Within r²SCAN, an additional atom of phosphorus in RhSi (space group Pnma) (kick-out configuration on an Si site) (remark: not checked against measurements; a lower pair with a displaced host atom isn't counted; may not be converged with the cell's size; may depend on the cell's size; probably only metastable against splitting into two defects) is found to have a ΔE$_{f}$ relative to the most stable P site (Rh-rich limit set by E$_{f}$ = 0 for a native defect) of 4.66 eV, a ΔE$_{f}$ relative to the most stable P site (Si-rich limit set by E$_{f}$ = 0 for a native defect) of 1.56 eV and a formation energy relative to the most stable P site, at the midpoint of the chemical potential range of 3.11 eV.